Calculated properties

- La4Ti3O12 in R-3, rhombohedral, point defect In_Ti (site 2 of 2), 1 out of 6: GGA-PBEsol substitution energy 7.3 eV
- (10-11)-oriented hcp silver surface, 10.9 Å thick layer: GGA-PBEsol electronic DOS in a window of about ±0.2 eV centered on the Fermi energy 0.297 states/eV per atom
- Sr3Hg2SnGe in C2/c, monoclinic: GGA-PBEsol electronic DOS in a window of about ±0.4 eV centered on the Fermi energy 0.591 states/eV per atom, enthalpy of mixing ΔH_mix from the Immm end members Sr3Hg2Sn2 and Sr3Hg2Ge2 8.088 meV atom⁻¹
- YAuOSe in Cmme, orthorhombic, point defect N_O, 1 out of 8: r²SCAN calculated largest spacing between adjacent energy levels near the Fermi level 0.945 eV, calculated energy separation between the highest filled and lowest empty states 0.000 eV
- quadruple perovskite YFe4Cu3O12 in Im-3, neutral Cu vacancy, 40-atom cell: r2SCAN+rVV10 (remark: doubtful) electronic DOS in a window of about ±0.4 eV centered on the Fermi energy 0.227 states/eV per atom, spin polarisation of the electronic states near the Fermi level 12.29 %, net μ_spin per cell 26.57 μ_B, highest spin magnetic moment among all atomic sites 3.204 μ_B
- (10-10)-oriented Fe3Co2Pt surface in P-3m1, trigonal, 14.0 Å thick layer: GGA-PBEsol (remark: doubtful: the result may have an error that comes from the set-up or the analysis) highest spin magnetic moment among all atomic sites 2.950 μ_B
- VMo2, (010) slab, approximately 11 Å thick, {110} in cubic notation, with chromium replacing the outermost vanadium: rMS-RPBEl work function Φ 4.4 eV
- LaTlI, atomically thin sheet: mBEEF CBM depth below vacuum 3.6 eV
- Zn4S3Te in R3m, (11-20) surface, 3.9 Å film: GGA-PBEsol surface energy σ 0.3 J m⁻²
- Mo6S7Br in P1, triclinic, closely spaced dopants: GGA-PBEsol E(pair) − E(isolated defects) 0.727 eV
- ceria (CeO2) in Fm-3m, (311) surface, 9.8 Å film: PBEsol+D3(BJ)+U (remark: doubtful: it includes the strain energy of another functional's geometry) surface energy σ 2.2 J m⁻²; vs measured: CeO2 (Fm-3m): mean surface energy = 0.86 J/m² (surface enthalpy, hydrated surface, averaged over facets, calorimetry on nanoparticles)
- CuGa4AlO8 in F-43m, neutral O vacancy (next to 1 Al and 3 Ga), 28-atom cell: HSEsol electronic DOS in a window of about ±0.4 eV centered on the Fermi energy 0.002 states/eV per atom
- Cu2SnCl6 in R-3, rhombohedral: rVV10 (remark: without LO-TO splitting) highest phonon wavenumber at q = 0 (without LO–TO splitting) 268 cm-1
- RbBeCl3 in C2/m, monoclinic, point defect Br_Cl (4-fold site), 1 out of 18: PET-MAD-S 1.6 (machine-learned potential) substitution energy 0.5 eV
- VSnS4 in P21/c: r²SCAN (remark: doubtful) formation energy per atom -0.6 eV per atom
- (111)-oriented Co3Ni surface in Pm-3m, cubic, 6.0 Å thick layer: rev-vdW-DF2 magnetic moment per atom 1.4 Bohr magnetons per atom